First-principles data

With harmonic transition-state theory on RPBE//rev-vdW-DF2, we obtain for the reaction RuO(tmm)* → RuO* + tmm* on Ru(0001) (tmm: trimethylenemethane) a log10 of the forward rate constant in s⁻¹ (200 °C) of 7.9, a log10 of the forward rate constant in s⁻¹ (300 °C) of 8.9, a log10 of the forward rate constant in s⁻¹ (400 °C) of 9.6 and a log10 of the backward rate constant in s⁻¹ (300 °C, per site at unit coverages) of 5.8.
With harmonic transition-state theory on r²SCAN+rVV10//rev-vdW-DF2, we obtain for CH$_3$N(C)CHC(a) → CH$_3$NC(a) + CHC(a) on the cobalt (0001) surface (remark: the same calculation in rev-vdW-DF2 missed its lab check on barriers) a log10 of the forward rate constant in s⁻¹ (200 °C) of 0.9, a log10 of the forward rate constant in s⁻¹ (300 °C) of 3.1, a log10 of the forward rate constant in s⁻¹ (400 °C) of 4.6 and a log10 of the backward rate constant in s⁻¹ (300 °C, per site at unit coverages) of -1.1.
Calculations on scission of CH$_2$NCH* into CH$_2$NC* and H* on the (011) face of IrSi terminated by Si (axes b < a < c) with harmonic transition-state theory on RPBE//rev-vdW-DF2 yield a log10 of the forward rate constant in s⁻¹ (200 °C) of 5.9, a log10 of the forward rate constant in s⁻¹ (300 °C) of 7.1, a log10 of the forward rate constant in s⁻¹ (400 °C) of 8.0 and a log10 of the backward rate constant in s⁻¹ (300 °C, per site at unit coverages) of 6.5.
Calculations on the SiF$_2$CH$_3$* → CH$_3$* + SiF$_2$* step on Si-terminated RhSi(011), MnP prototype, with b < a < c with harmonic transition-state theory on rev-vdW-DF2 (remark: this method missed its lab check on barriers) yield a log10 of the forward rate constant in s⁻¹ (200 °C) of 6.2, a log10 of the forward rate constant in s⁻¹ (300 °C) of 7.3, a log10 of the forward rate constant in s⁻¹ (400 °C) of 8.1 and a log10 of the backward rate constant in s⁻¹ (300 °C, per site at unit coverages) of 2.9.